PET-MAD-S 1.6 (machine-learned potential) gives ScAlN$_2$(11$\bar{2}$0) surface (P$\bar{6}$m2, no. 187) (7.0-Å-thick slab) a surface energy γ of 1.53 J m⁻². SCAN predicts that Ga$_4$AlP$_5$(100) surface (Imm2, no. 44) (7.8-Å-thick slab) (remark: doubtful: it includes the strain energy of another functional's geometry) has a surface energy γ of 0.94 J m⁻².